Simulation summary

rMS-RPBEl gives HfAu4Zn in Cmmm, #65 a V/N of 17.2 A^3/atom. HSE06 predicts that chalcopyrite CdGeP2 has a formation enthalpy of -0.17 eV atom⁻¹. Measurements on CdGeP2 (I-42d) find a formation enthalpy of -97.2 kJ/mol. SOGGA predicts that BaAg2Br8 in I422, #97 (uniaxial strain ε = +2% along [110]) has a min. optical phonon freq. at Γ (imag. as negative) of 34.54 cm-1. MACE-MPA-0 (machine-learned potential) predicts that YZrN2 in P4/mmm has a V/N of 13.3 A^3/atom.